DFT results

Bis(cyclopentadienyl)dihydridomolybdenum adsorbed on a full inhibitor layer of bis(dimethylamino)dimethylsilane (bound by SiMe2(NMe2)2 + H* → SiC4H12N* + C2H7N; 2.1 per nm²), less one molecule per cell, on amorphous SiO2 surface with an OH density of 4.1 nm⁻² (1.45 nm² supercell) was studied in r²SCAN+rVV10 (remark: one patch of a glass that a learned potential made; the reference layer relaxed to a lower form; the slab has a lower form), where its shortest distance from the molecule's H to the surface's O equals 2.30 Å, its height of the precursor's Mo above the undisturbed layer's top heavy atom equals 0.0 Å and its net Bader charge of the adsorbed molecule equals 0.00 e.